First-principles data

When a nearest-neighbor Si$_{\mathrm{Al}}$–Zn$_{\mathrm{Al}}$ pair in wurtzite AlN (space group P6$_3$mc, No. 186) (charge +1, spin 1/2, about C1 symmetry, nucleus: N with 3 Al at 1.90 to 1.91 Å and 1 Zn at 2.22 Å, with the most spin) is calculated with r2SCAN on HSE06 geometries, the ¹⁴N nuclear quadrupole coupling constant is 4.73 MHz and the site spin magnetisation (Voronoi-cell integration) is 0.533 electrons.